Calculated properties

PBEsol run on ZrTa₃N₄ (space group Pm-3m, cubic) finished: volume = 11 Å³/atom